Calculated properties

Task: estimate the r²SCAN+rVV10 result for a surface O atom (bonded to H and Zn, and to Al of the adsorbate; donating an H bond to O; 0.1 Å above the adsorbate-free surface's top heavy atom) beside the adsorbed product of the step O-H* + AlCl3 → O-AlCl2* + HCl on hydroxylated wurtzite ZnO(10-10), with 3.0 terminal OH, 3.0 bridging OH and 3.0 H2O per nm² of surface (at a coverage of 0.75/nm²) (remark: the product may have lower forms).
Answer: bond length O-H 1.01 Å, bond length O-Zn 1.99 Å, bond length O-Al (to the adsorbate) 1.76 Å and hydrogen-bond length from H to its acceptor (donated to O) 1.61 Å